Compound & Space group & Case & Method & Remark & Result \\
\hline
ScPt₂Ga₇ & Fmmm & tin incorporated on the gallium sublattice (12-fold site), 1 in 21 & r2SCAN meta-GGA & - & substitution energy 0.52 eV \\
KLiBr2 & Cmcm & - & r2SCAN meta-GGA & - & formation energy -1.96 eV/atom \\
Ta4Nb4CN3 & P3m1 & neutral O interstitial, 48-atom cell, from the pure elements & HSE06 hybrid DFT & doubtful: it includes the strain energy of another functional's geometry & formation energy -2.36 eV \\
LaNbO₄ & P2/c & - & DFT (PBEsol) & - & formation energy -3.21 eV/atom \\
TiMo₃S₇Se & Pm & neutral vacancy on the sulfur sublattice (site 3 of 7), 24-atom cell, from the pure elements & PET-OMat-S (machine-learned potential) & doubtful: it includes the strain energy of another functional's geometry & formation energy 2.31 eV \\
FrLuSe2 & R-3m & - & DFT (PBEsol) & - & lowest optical phonon at the zone centre (negative if imaginary) 44.86 cm⁻¹ \\
Sr₃Ag₃Zn₈ & C2/m & gallium incorporated on the zinc sublattice (5-fold site), 1 in 16 & HSE06 hybrid DFT & - & density of states within about 0.4 eV of the Fermi level 0.390 states/eV per atom \\
Zr₂IrCo & P4/mmm & niobium incorporated on the zirconium sublattice, 1 in 16 & r2SCAN meta-GGA & not the ground state & density of states within about 0.4 eV of the Fermi level 0.583 states/eV per atom; spin polarisation near the Fermi level 32.51 %; net spin moment of the cell 13.62 μB; largest spin moment on one atom 1.720 μB \\
MgYSc₄ & P4/mmm & (101)-oriented surface, 9.6 Å film & r2SCAN+D3(BJ)+SOC & - & work function 3.13 eV \\
Cu₆Ru₆NbIr₃ & P3m1 & - & OFR2 & doubtful: it includes the strain energy of another functional's geometry & energy of mixing from Cu3Ru3Ir2 and Cu3Ru3Nb2 in the P-3m1 structure 29.50 meV/atom \\
NiGe & P4/nmm & - & PET-OMat-S (machine-learned potential) & - & formation energy -0.21 eV/atom \\
Ta₃AgAu & I4mm & - & r2SCAN+SOC & - & volume 17.5 Å³/atom \\